Computed values

Formula, Space group, System, Functional, Remark, C_Q(¹⁰¹Ru) [MHz]
alpha-Al2O3, "R-3c, rhombohedral", "Ru_{Al} defect, charge -2, spin 1/2, about C1 symmetry, nucleus: Ru with 6 O at 2.10 to 2.30 Å, part of the defect and with the most spin", r2SCAN on HSE06 geometries, not checked against measurements; this charge is never the stable one, -152